Calculated properties

crystal & space group & case & theory & remark & classical capture barrier from the configuration-coordinate curves (hole capture at charge -2) [eV] & Marcus capture barrier (hole capture at charge -2) [eV] \\
\hline
monoclinic HfO2 & P21/c & Pb on Hf's site, net spin 1 μB at charge -1 and 0 μB at charge -2 & DD-r²SCAN & one charge is never the lowest (negative U); the host also self-traps holes; such barriers missed their lab check, and real ones can be far lower & 1.87 & 1.39 \\